DFT results

Compound, Space group, System, Functional, Remark, Energy relative to the C2 order [meV/atom]
monoclinic Li₂TaNbO₆, No. 12, -, vdW-DF, doubtful: it includes the strain energy of another functional's geometry, -0.308
orthorhombic In₂Ga₂AlSb₅, No. 21, -, PBEsol0, doubtful: it includes the strain energy of another functional's geometry, 0.612
monoclinic Nb₄AsP₃, No. 8, -, r²SCAN, doubtful: it includes the strain energy of another functional's geometry, -5.842
Mg3Zn5O8, Cm, -, MACE-MPA-0 (machine-learned potential), -, 2.070
TaNbP2, Imm2, -, PBE, -, -0.544
rhombohedral ScGaN₂, No. 166, -, PW91, doubtful: it includes the strain energy of another functional's geometry, -16.62
orthorhombic CdIn₂Se₂Te₂, No. 39, -, PBE, -, 9.148
orthorhombic Ti₂SiGe₃, No. 20, -, WC, doubtful: it includes the strain energy of another functional's geometry, -5.230
monoclinic ScInSi₂O₇, No. 15, -, PBEsol, -, 0.725
TaNb3P4, P1, Cm order, PBEsol, -, -0.021
monoclinic Hf₂ZrCN₂, No. 12, C2/m order, r²SCAN, doubtful: it includes the strain energy of another functional's geometry, -1.140
monoclinic HfZrN₂, No. 12, R-3m order, SevenNet-l3i5 (machine-learned potential), -, -4.550
triclinic Ag₂Ga₂SeS₃, No. 1, P1 order with 58% unlike pairs, LAK, doubtful: it includes the strain energy of another functional's geometry, 93.35
triclinic InGaAs₂, No. 1, -, PBE, -, 0.169